First-principles data

With PBEsol on r2SCAN geometries, we obtain for a Li interstitial defect in tetragonal NTi₂ (P4₂/mnm, tetragonal) (remark: not checked against measurements) a solution energy of Li relative to bulk Li of 3.46 eV.